{"compound": "monoclinic LiV3O8", "space_group": "P2_1/m, No. 11", "method": "BLYP", "formation energy from the elements [eV atom⁻¹]": -2.4}